Simulation summary

Formula & Case & Theory & Remark & Transition level above valence band of Si0.75Ge0.25 (0/-1) [eV] \\
\hline
Si dangling bond (backed by three O) with added S near the interface of SiO2 on Si0.75Ge0.25(110) strained to Si & distance from interface 2 into the amorphous SiO$_2$: 4.3 Å & HISS & one site in one model; a lower structure may be missing; the same calculation in HSE06 missed its lab check & 0.65 \\